Sr2SnO (Cmcm), (010) surface / r2SCAN / surface energy γ 0.6 J m-2